Computed values

Formula, Case, Theory, Remark, Result
*N₂H₄ + *I → *NH₂NH + *HI on Mo(110), -, RPBE//rev-vdW-DF2, not checked against measurements, reaction energy at infinite separation of the adsorbed species 1.25 eV
surface reaction C₂H₆_ads → C₂H₅_ads + H_ads on single-crystal Ru(0001), -, optB88-vdW//rev-vdW-DF2, not checked against measurements, reaction energy at infinite separation of the adsorbed species -0.13 eV
the reaction IrO3* → IrO2* + O* on Ir(211), -, r2SCAN+rVV10//rev-vdW-DF2, this method puts whole depositions too far uphill, reaction energy at infinite separation of the adsorbed species -1.52 eV
amorphous SiO2 with 4.1 OH per nm², "reaction [C2H3O2]* + MoCl5 → Cl* + [C2H3O2]MoCl4 at a full inhibitor layer of acetic acid (bound by AcOH + OH* → C2H3O2* + H2O; 3.4 per nm²), 1.45 nm² cell", HSE06-D3(BJ)//r2SCAN+rVV10, not checked against measurements; one patch of a glass that a learned potential made; the slab has a lower form, "energy change of reaction from isolated reactants to adsorbed products -0.88 eV; overall reaction energy, separated reactants to separated products 0.03 eV"
non-crystalline SiC hydrogenated to 42 at.% H (cell formula Si₄₀C₄₄H₆₀), "reaction Si-CH3 + NH3 → Si-NH2 + CH4 of one molecule with one Si-CH3 bond, one Si–C bond (1.85 Å, chosen for a low saddle-point energy), Si under attack 4-fold coordinated by C, leaving C shared by 3 H and 1 Si at 105°, 111° and 116° to the bond", r2SCAN+rVV10, this method missed its lab check on reaction energies; the glass is a bond-switching model, "reaction energy (relative to the gas-phase molecule and pristine glass, by-product in the gas phase, negative if exothermic) -0.82 eV"
surface reaction SiH₂CH₃_ads → SiHCH₃_ads + H_ads on single-crystal W(110), -, r2SCAN+rVV10//rev-vdW-DF2, not checked against measurements, reaction energy at infinite separation of the adsorbed species -0.45 eV
decomposition of adsorbed CH₃C(CH)CH to adsorbed CH₃CCH and adsorbed CH on Al/Rh-terminated RhAl(110), -, optB88-vdW//rev-vdW-DF2, not checked against measurements, reaction energy at infinite separation of the adsorbed species 0.12 eV
non-crystalline HfO₂ with 6.7 surface OH groups per square nanometer, "reaction O-H* + BuCCH → O-(BuCCH·H)* (BuCCH = 1-hexyne), A = 1.19 nm² per cell", optB88-vdW//r2SCAN+rVV10, not checked against measurements; one patch of a glass that a learned potential made, "ΔEr for forming the adsorbed products from the non-interacting reactants, with the surface annealed -2.10 eV"